- CuPt-ordered AlAs2Ga: HSE06@PBE calculated lowest direct bandgap 1.359 eV
- AlGaN2 [Cm]: HSE06@PBE calculated lowest direct bandgap 4.034 eV
- CaPbTi2O6 [Amm2]: PBE+U calculated lowest direct bandgap 2.743 eV
- InScN2 [I-42d]: PW91 calculated lowest direct bandgap 2.252 eV
- O6SnSr2Zr [P4/mmm]: HSE06@PBE calculated lowest direct bandgap 5.850 eV
- GeN4Si2 [P2_1/m], +1.6% biaxial strain parallel to (001): HSE06@PBE calculated lowest direct bandgap 5.014 eV
- Al2GaInN4 [Pmm2]: SCAN calculated lowest direct bandgap 1.533 eV
- WMoS4 [P-6m2], -3% biaxial strain in the (0001) plane: optB88-vdW calculated lowest direct bandgap 1.934 eV; vs observed: unstrained Mo0.5W0.5S2 (alloy, P63/mmc): smallest direct gap = 1.86 eV (300 K, A exciton transition energy, exciton binding not added)
- GeSn2N4 [P21/m], at 5 GPa: PBE0@PBE calculated lowest direct bandgap 2.771 eV
- FeIP [Pmn2_1], ε_[010] = -1%, uniaxial: PBEsol+U calculated lowest direct bandgap 1.016 eV
- LiO6RbTa2 [R32]: SCAN calculated lowest direct bandgap 2.742 eV
- Cd2S5Se3Zn6 [P3m1], +0.5% biaxial strain parallel to (11-20): DFT-PBEsol calculated lowest direct bandgap 0.708 eV
- InAl3P2As2 [Pmm2], at 1.5 GPa: BLYP calculated lowest direct bandgap 1.408 eV
- B1 BaSe: GW (G0W0 from PBE) calculated lowest direct bandgap 3.431 eV; vs observed: smallest direct gap = 3.66 eV (NaCl structure, 2 K, at X)
- CdHgTe2 [P3m1], pressurized to 2 GPa: hybrid DFT (HSE06) calculated lowest direct bandgap 0.500 eV
- Si2GeO6 [C222]: HSE06@PBE calculated lowest direct bandgap 6.398 eV
- Al5GaSb6 [Pm]: PBE+D3(BJ) calculated lowest direct bandgap 0.891 eV
- CdMgS2 [P3m1], ε_[1-100] = +1%, uniaxial: HSE06@PBE calculated lowest direct bandgap 2.803 eV
- Si7Sn [P-4m2]: DFT (r2SCAN) calculated lowest direct bandgap 0.534 eV
- Al3InN4 [Pm-3m]: HSEsol calculated lowest direct bandgap 4.520 eV
- Al3As3InP [Cm]: GW (G0W0 from PBE) calculated lowest direct bandgap 2.056 eV
- tetragonal perovskite BaO3Ti, pressurized to 2 GPa: GW (G0W0 from PBE) calculated lowest direct bandgap 3.567 eV; vs observed: BaO3Ti (tetragonal, P4mm) at ambient pressure: smallest direct gap = 3.05 eV (single crystal, 298 K, from k^2 extrapolation, optical absorption edge)
- MgHgZn3S5 [R3m], on the lattice of CdHgZn3S5: DFT (LDA) calculated lowest direct bandgap 1.006 eV
- h-NSc [P6_3/mmc]: PBE0 calculated lowest direct bandgap 3.028 eV; vs observed: NSc (rock-salt, Fm-3m): smallest direct gap = 2.1 eV
- S2Se2SnZr, 2D sheet, under an in-plane biaxial strain of -1.5%: hybrid DFT (HSE06) calculated lowest direct bandgap 1.179 eV
- baddeleyite-type O2Ti [P2_1/c], pressurized to 16 GPa: hybrid DFT (HSE06) calculated lowest direct bandgap 4.006 eV; vs observed: O2Ti (anatase, I41/amd) at ambient pressure: smallest direct gap = 3.5 eV
- BIn3P6Y2 [Cm]: HSE06@PBE calculated lowest direct bandgap 0.922 eV
- Hf3S8Zr [C2/m], ε = +3% along [001], all other strain components zero: HSE06@PBE calculated lowest direct bandgap 1.852 eV
- Li2SnWO6 [P4/m], at 5 GPa: DFT-PBEsol calculated lowest direct bandgap 2.585 eV
- InGaSe2, sheet: PBE0@PBE calculated lowest direct bandgap 3.223 eV
- TiSi2O6 [C222]: PBE+D2 calculated lowest direct bandgap 4.173 eV
- HfTiS4 [P-4m2]: PW91 calculated lowest direct bandgap 0.347 eV